PbSn4SeTe4 (I4mm) was studied in DFT-LDA, where its E<sub>f</sub> equals -0.28 eV per atom.
Within rVV10, AuCd-type MoPt is found to have an E<sub>f</sub> of -0.30 eV per atom.
Hf<sub>2</sub>CuPd (Fm-3m) was studied in DFT-LDA, where its E<sub>f</sub> equals -0.37 eV per atom.
Within r²SCAN+rVV10, Nb<sub>4</sub>Rh<sub>4</sub>SbP<sub>3</sub> (P-43m) is found to have an E<sub>f</sub> of -0.47 eV per atom.